First-principles data

Task: estimate the r2SCAN+rVV10 result for VBaKS4 (P21/m).
Answer: per-atom electron population of the occupied K(3p) states 6.0, barycentre of the filled part of the K 3p band referenced to the valence band edge Ev -12.79 eV, per-atom electron population of the occupied Ba(5p) states 6.0, barycentre of the filled part of the Ba 5p band referenced to the valence band edge Ev -11.85 eV, per-atom electron population of the occupied V(3d) states 3.7 and barycentre of the filled part of the V 3d band referenced to the valence band edge Ev -2.30 eV

Task: estimate the DFT (r2SCAN) result for Ba8Pd3Pt2 (C2/m).
Answer: per-atom electron population of the occupied Ba(5p) states 6.0, centroid of the occupied Ba 5p PDOS (EF = 0) -14.07 eV, per-atom electron population of the occupied Pd(4d) states 9.7, centroid of the occupied Pd 4d PDOS (EF = 0) -2.73 eV, per-atom electron population of the occupied Pt(5d) states 9.5 and centroid of the occupied Pt 5d PDOS (EF = 0) -2.76 eV

Task: estimate the r2SCAN+U result for MnZnSiO5 (P-1).
Answer: per-atom electron population of the occupied O(2p) states 5.1 and barycentre of the filled part of the O 2p band referenced to the valence band edge Ev -3.14 eV

Q: What does DFT (r2SCAN) give for RhTbSi3 (I4mm)?
A: The per-atom electron population of the occupied Tb(5d) states is 2.2, the centroid of the occupied Tb 5d PDOS (EF = 0) is -3.41 eV, the per-atom electron population of the occupied Rh(4d) states is 8.4, the centroid of the occupied Rh 4d PDOS (EF = 0) is -3.90 eV, the per-atom electron population of the occupied Si(3p) states is 2.7 and the centroid of the occupied Si 3p PDOS (EF = 0) is -4.33 eV.